Simulation summary

reaction Ru(PhEt)* + O* → Ru(cyclo[C(CHCH3)CHCHCHCHCH])* + OH* on Ru(0001), PhEt: ethylbenzene; harmonic transition-state theory on optB88-vdW//rev-vdW-DF2 (remark: the same calculation in rev-vdW-DF2 missed its lab check on barriers; the barrier may be too low, as DFT didn't follow the whole path); base-10 logarithm of the per-site forward rate constant in s⁻¹ at 200 °C and unit coverages: -1.1; base-10 logarithm of the per-site forward rate constant in s⁻¹ at 300 °C and unit coverages: 1.4; base-10 logarithm of the per-site forward rate constant in s⁻¹ at 400 °C and unit coverages: 3.1; lg(k_rev/s⁻¹) at 300 °C, site-normalised, unit coverages: 4.5
reaction Al(acac)(CH3)* → Al(CH3)* + acac* on Mo(321), acac: acetylacetonate; harmonic transition-state theory on r2SCAN+rVV10//rev-vdW-DF2 (remark: the same calculation in rev-vdW-DF2 missed its lab check on barriers); log10 of the rate constant of the forward reaction in s⁻¹ at 200 °C: 1.4; log10 of the rate constant of the forward reaction in s⁻¹ at 300 °C: 3.5; log10 of the rate constant of the forward reaction in s⁻¹ at 400 °C: 4.9; lg(k_rev/s⁻¹) at 300 °C, site-normalised, unit coverages: 0.7
the reaction Rh(acac)3* → Rh(CH3C(O)CHC(CH2)O)(acac)2* + H* on Rh(111) precovered with 5.1 H per nm², 1.57 nm² cell, acac: acetylacetonate; harmonic transition-state theory on RPBE//rev-vdW-DF2 (remark: may be too fast, as any rise to the separated fragments isn't counted; the reactant is unbound in this method, so this means little); log10 of the rate constant of the forward reaction in s⁻¹ at 200 °C: 8.1; log10 of the rate constant of the forward reaction in s⁻¹ at 300 °C: 8.9; log10 of the rate constant of the forward reaction in s⁻¹ at 400 °C: 9.4